{"compound": "Ge(100)-2×1:H, with a single H on every dimer atom", "system": "reaction Ge-H* + MoOCl4 → Ge-Cl* + MoHOCl3, surface cell area 1.28 nm²", "method": "r2SCAN+rVV10", "dTS(Ge–Cl) of the bond formed in the reaction [angstrom]": 2.36, "dTS(Mo–H) of the bond formed in the reaction [angstrom]": 1.78, "dTS(Ge–H) of the bond cleaved in the reaction [angstrom]": 1.89, "dTS(Mo–Cl) of the bond cleaved in the reaction [angstrom]": 2.84, "lower bound on ν_imag of the transition state [cm^-1]": 52, "zero-point energy difference between the transition state and the separated reactants [eV]": -0.02}